Q: What does hybrid DFT (HSE06) give for AgPSe (Pnma) (+1.6% (001) biaxial strain)?
A: The computed band gap is 0.00 eV.